Crystal; Theory; Remark; Nearest-neighbor Ru distance at the lowest-energy site [angstrom]; Adatom height at the lowest-energy site, relative to the outermost atom of the clean surface [angstrom]; Bader charge at the most stable site [e]; Absolute Hirshfeld spin moment of the adatom at its most stable site [Bohr magnetons]; E_hcp − E_fcc [eV]
a single Au adatom on Ru(0001) under 1.5% of biaxial tension; r²SCAN+rVV10; the program warned about an electronic state; 2.68; 2.15; -0.28; 0.00; -0.028